Calculated properties

Within PET-OMat-S (machine-learned potential), trigonal Cd4Hg2S5Se (P3m1, No. 156) is found to have a lowest zone-center optical phonon frequency (negative if imaginary) of 20.35 cm^-1. Within MACE-MPA-0 (machine-learned potential), monoclinic ZrSn3TeS7 (Pm, No. 6) (remark: doubtful: it includes the strain energy of another functional's geometry) is found to have a formation energy from the elements of -0.59 eV per atom.